{"compound": "SrB2PbO6", "space_group": "R-3, no. 148", "method": "PBEsol", "formation energy per atom [eV atom⁻¹]": -2.24}
{"compound": "Rb3SiTe3", "space_group": "C2/m, no. 12", "system": "lattice fixed to that of K3SiTe3", "method": "sX-LDA", "calculated E_g (direct) [eV]": 2.382}
{"compound": "Cr3Cu", "space_group": "P63/mmc", "method": "PBEsol", "density of electronic states g(E) within roughly 0.2 eV on either side of the Fermi level [states/eV per atom]": 0.984}
{"compound": "LaY3Hf4O14", "space_group": "R-3m, no. 166", "method": "r2SCAN", "electron effective mass m* [m₀]": 0.67}